Computed values

r2SCAN+U run on Mn7HfO12 [Pa-3] finished: total magnetic moment per atom = 1.45 Bohr magnetons per atom
r2SCAN+U run on Li7Mn9Rh7O32 [Cm] finished: volume expansion on Li insertion, relative to the empty host = -0.1 %, V_avg for 100% Li extraction = 4.58 V, mean Li–host binding energy = 4.58 eV, energy of the fully Li-extracted structure relative to competing phases = 163 meV/atom, largest linear strain after removal of all lithium = 0.3 %
DFT-r2SCAN run on alpha-RbN3 finished: theoretical density = 2.84 g/cm3, cohesive energy (E_coh) = 3.96 eV atom⁻¹ [experiment: density 2.787 g/cm³ (tetragonal F5_2)]
r2SCAN+DMFT on the frontier bands at 600 K run on AcVO3 [Imma], bands: r2scan, kelvin: 600 finished: instantaneous on-site magnetic moment along a single axis from dynamical mean-field theory applied to the frontier bands = 1.98 μB
r2SCAN+U run on Ce2Cl5F2 [Cmmm] finished: theoretical density = 3.05 g/cm3, energy relative to competing phases = 46 meV/atom
DFT-r2SCAN run on AgInF4 [R-3m] finished: total magnetic moment per atom = 0.00 Bohr magnetons per atom
DFT-r2SCAN run on PtSc2ZrO6 [Cmmm] finished: mean atomic volume = 12.0 Å³/atom
r2SCAN+U run on LiYVO4 [Pmc21] finished: formation enthalpy = -2.94 eV atom⁻¹
r2SCAN+rVV10 run on Pd2O(SO4) [P-1] finished: formation enthalpy = -0.75 eV atom⁻¹
r2SCAN+U run on Ti2V2O7 [C2/m] finished: total magnetic moment per atom = 0.00 Bohr magnetons per atom
DFT-r2SCAN run on Sr2Sc2Te5 [Pnma] finished: theoretical density = 5.12 g/cm3, cohesive energy (E_coh) = 4.19 eV atom⁻¹
r2SCAN+rVV10 run on LiAl(SO3)2·10H2O [P1] finished: mean atomic volume = 7.8 Å³/atom
PBEsol+DMFT at 600 K with a fixed double counting, paramagnetic run on NbMoFeRu3ZnSn [P4/nmm], double counting: fixed, bands: pbesol, kelvin: 600 finished: paramagnetic DMFT band gap = 0.0 eV, mass renormalisation factor within DMFT = 1.92, γ per formula unit (DMFT) = 20.9 mJ/(mol K²), DMFT long-time local moment along one axis in the paramagnetic state, maximum over sites = 0.76 μB, largest single-axis instantaneous local moment from dynamical mean-field theory = 1.81 μB
DFT-r2SCAN run on BaTiP2 [R-3m] finished: mean atomic volume = 22.8 Å³/atom
DFT-PBEsol run on VCu [P21/m] finished: formation enthalpy = 0.01 eV atom⁻¹
DFT-PBEsol run on ZrV4As2 [P42/mnm] finished: B0 = 180 GPa
r2SCAN+rVV10 run on CuInSn2SiN4 [P-1] finished: mean atomic volume = 14.8 Å³/atom
r2SCAN+DMFT at 600 K with a fixed double counting, paramagnetic run on ThFe2Ge2 [I4/mmm], double counting: fixed, bands: r2scan, kelvin: 600 finished: paramagnetic DMFT band gap = 0.0 eV, DMFT long-time local moment along one axis in the paramagnetic state, maximum over sites = 0.67 μB, largest single-axis instantaneous local moment from dynamical mean-field theory = 1.90 μB
r2SCAN+rVV10 run on Be3Sb2P4 [P1] finished: theoretical density = 3.84 g/cm3, energy relative to competing phases = 109 meV/atom, cohesive energy (E_coh) = 3.68 eV atom⁻¹, density of states at the Fermi level = 0.09 per eV per atom
r2SCAN+U run on Mo3O5 [C2/c] finished: theoretical density = 6.25 g/cm3, energy relative to competing phases = 62 meV/atom
DFT-r2SCAN run on Co3Ni3Cu [P6/mmm] finished: total magnetic moment per atom = 1.08 Bohr magnetons per atom
r2SCAN+rVV10 run on Sr2NiN2 [I4/mmm], (110) surface finished: VBM depth below vacuum = 3.56 eV
DFT-r2SCAN run on Ca2CuSnGeAs [P63mc] finished: mean atomic volume = 23.7 Å³/atom
DFT-r2SCAN run on KGd4H3Br8 [Pmm2] finished: mean atomic volume = 28.6 Å³/atom